## rock salt HfN (Fm-3m), compare: structure
LDA against the same structure results
LDA energy relative to the lower-energy structure reported for its trial: 16 meV/atom